Task: estimate the DFT (r2SCAN) result for Bi$_{2}$Hg$_{2}$Pt$_{3}$ [Cmcm].
Answer: formation energy 0.0 eV atom⁻¹

Task: estimate the DFT (r2SCAN) result for As$_{6}$BaO$_{24}$Th$_{4}$ [C2].
Answer: formation energy -2.5 eV atom⁻¹

Task: estimate the DFT (PBEsol) result for C$_{8}$PbTe$_{6}$TlZr$_{16}$ [Amm2].
Answer: formation energy -0.9 eV atom⁻¹

Task: estimate the DFT (r2SCAN) result for CdBe2Se3 [Fdd2].
Answer: formation energy -0.8 eV atom⁻¹

Q: What does r2SCAN+rVV10 give for Mg$_{2}$N$_{4}$SbSc [P2/c]?
A: The formation energy is -1.0 eV atom⁻¹.

Q: What does DFT (r2SCAN) give for K$_{2}$Mg$_{2}$(SO$_{4}$)$_{3}$ (sulfate of potash magnesia) [P2$_{1}$3]?
A: The formation energy is -2.1 eV atom⁻¹.

Task: estimate the hybrid DFT (HSE06) result for O$_{4}$PtZn$_{2}$ [P2$_{1}$/m].
Answer: formation energy -1.1 eV atom⁻¹

Q: What does DFT (r2SCAN) give for MgPRh [Pnma]?
A: The formation energy is -0.8 eV atom⁻¹.

Task: estimate the DFT (r2SCAN) result for Ba$_{3}$CrNb$_{32}$O$_{56}$ [Pm].
Answer: formation energy -2.7 eV atom⁻¹

Q: What does r2SCAN+rVV10 give for LaO (lanthanum monoxide) [P$\bar{3}$m1]?
A: The formation energy is -3.1 eV atom⁻¹.

Q: What does DFT (r2SCAN) give for MAX-phase Hf$_{2}$NSn?
A: The formation energy is -1.1 eV atom⁻¹.

Task: estimate the DFT (r2SCAN) result for Ag$_{2}$Ba$_{2}$O$_{2}$Se$_{2}$Zn [Cmce].
Answer: formation energy -1.6 eV atom⁻¹

Q: What does r2SCAN+rVV10 give for NbNi$_{2}$Te$_{3}$ [P2$_{1}$/m]?
A: The formation energy is -0.4 eV atom⁻¹.

Q: What does DFT (r2SCAN) give for CsS$_{4}$V$_{14}$ [P4/mmm]?
A: The formation energy is -0.5 eV atom⁻¹.

Q: What does DFT (PBEsol) give for IrO$_{47}$Zr$_{24}$ [P1]?
A: The formation energy is -3.4 eV atom⁻¹.

Q: What does r2SCAN+rVV10 give for Be$_{4}$CuPd [F$\bar{4}$3m]?
A: The formation energy is -0.3 eV atom⁻¹.

Q: What does HSEsol give for AgAl$_{31}$Sn$_{16}$Te$_{16}$ [P2]?
A: The formation energy is -0.1 eV atom⁻¹.

Task: estimate the DFT (r2SCAN) result for AcZrO2N [Pc].
Answer: formation energy -3.0 eV atom⁻¹

Q: What does r2SCAN+U give for BeCa$_{7}$Mn$_{8}$O$_{48}$Te$_{8}$ [P1]?
A: The formation energy is -2.0 eV atom⁻¹.

Task: estimate the DFT (r2SCAN) result for I$_{2}$O$_{18}$Zn$_{11}$ [P$\bar{3}$].
Answer: formation energy -1.1 eV atom⁻¹

Q: What does DFT (r2SCAN) give for wurtzite-derived orthorhombic zinc tin nitride [Pna2$_{1}$]?
A: The formation energy is -0.1 eV atom⁻¹.

Q: What does DFT (r2SCAN) give for Be$_{2}$Co$_{5}$FeTa$_{2}$ [P4/mbm]?
A: The formation energy is -0.2 eV atom⁻¹.

Q: What does DFT (r2SCAN) give for Si$_{2}$Ta$_{3}$W [Fmm2]?
A: The formation energy is -0.5 eV atom⁻¹.

Q: What does DFT (r2SCAN) give for MgAu2HfO4 [Pbcn]?
A: The formation energy is -2.1 eV atom⁻¹.

Task: estimate the DFT (r2SCAN) result for C$_{3}$Te$_{2}$Zr$_{4}$ [P$\bar{3}$m1].
Answer: formation energy -1.0 eV atom⁻¹

Q: What does r2SCAN+rVV10 give for Lu2SeS2 [Immm]?
A: The formation energy is -2.3 eV atom⁻¹.

Task: estimate the DFT (r2SCAN) result for K4Hf3Ti9N16 [Pm].
Answer: formation energy -1.6 eV atom⁻¹

Q: What does r2SCAN+rVV10 give for Ta2WSiTe6 [Pnma]?
A: The formation energy is -0.3 eV atom⁻¹.

Q: What does DFT (r2SCAN) give for Ge$_{3}$LaRu [Pm$\bar{3}$n]?
A: The formation energy is -0.6 eV atom⁻¹.

Task: estimate the DFT (r2SCAN) result for Na$_{5}$O$_{4}$Tl [Pbca].
Answer: formation energy -1.3 eV atom⁻¹

Task: estimate the r2SCAN+rVV10 result for Ag$_{2}$F$_{30}$Hg$_{4}$Ni$_{3}$ [P$\bar{3}$].
Answer: formation energy -1.4 eV atom⁻¹

Q: What does DFT (r2SCAN) give for Se$_{2}$Ta$_{2}$Te [P2$_{1}$/m]?
A: The formation energy is -0.7 eV atom⁻¹.